## tetragonal CaY₂Ru (P4/mmm)
DFT-r2SCAN results
density of states within about 0.2 eV of the Fermi level: 0.651 states/eV per atom
Drude plasma energy (mean over directions): 3.396 eV
Drude plasma energy (in the basal plane): 3.049 eV
Drude plasma energy (along c): 4.002 eV
resistivity times mean free path, ρλ (mean over directions): 20.69 10⁻¹⁶ Ω m²
resistivity times mean free path, ρλ (in the basal plane): 24.12 10⁻¹⁶ Ω m²